DFT results

Crystal; Space group; Method; Remark; Carrier thermal conductivity at 300 K according to the Wiedemann–Franz law [W m-1 K-1]; K/μ; Longitudinal elastic wave velocity (v_l) [km s⁻¹]; Transverse wave speed c_T [km s⁻¹]; Average sound velocity [km s⁻¹]; Debye temperature θ_D [K]; Minimum lattice thermal conductivity [W m-1 K-1]
hexagonal LaIr; P63/mmc; r²SCAN; metallic, and in good metals electrons carry most of the heat; 36; 3.20; 3.59; 1.69; 1.90; 193; 0.45